| crystal | system | method | remark | mean H-La ICOHP (added H bonded to 1 La and 1 O) [eV] | mean H-La bond order ICOBI (added H bonded to 1 La and 1 O) | mean H-O ICOHP (added H bonded to 1 La and 1 O) [eV] | mean H-O bond order ICOBI (added H bonded to 1 La and 1 O) |
|---|---|---|---|---|---|---|---|
| surface-hydroxylated hexagonal La2O3(0001) with a rearranged, OH-bearing structure, after adsorption of 5.0 × 10¹⁴ HF molecules/cm² | cell area 1.20 nm² | r2SCAN+rVV10 | a rebuilt layer, which a real surface needn't reach; from a provisional projection | -0.24 | 0.02 | -9.33 | 0.70 |